First-principles data

According to DFT (r2SCAN), a Na$_6$(PO$_4$)$_2$·H$_2$O(001) slab (space group C2/c) (outermost layer O, subsurface Na, from the bulk band edges) has an ionisation energy of 5.69 eV.